Ca4Au (Pm-3m) | r²SCAN-L | average volume per atom 38.4 Å^3/atom